DFT results

With DFT-HSE06, we obtain for Mn on Ga's site next to S on N's site in wurtzite GaN (space group P63mc) (charge 0, spin 5/2, about Cs symmetry, nucleus: Mn with 3 N at 2.02 to 2.03 Å and 1 S at 2.33 Å, part of the defect and with the most spin) (remark: transition-metal guests' couplings missed their lab check; the orbital term is left out, and may be large) an A_iso(⁵⁵Mn) of -69.7 MHz and an axial hyperfine constant b(⁵⁵Mn) (A∥ = A_iso + 2b) of -3.37 MHz.
With r2SCAN on HSE06 geometries, we obtain for the point defect Mn_Ge in rutile GeO₂ (space group P4₂/mnm) (charge -1, spin 2, about D2h symmetry, nucleus: Mn with 6 O at 1.92 to 2.04 Å, part of the defect and with the most spin) (remark: transition-metal guests' couplings missed their lab check; the orbital term is left out, and may be large) an A_iso(⁵⁵Mn) of -111 MHz and an axial hyperfine constant b(⁵⁵Mn) (A∥ = A_iso + 2b) of 31.9 MHz.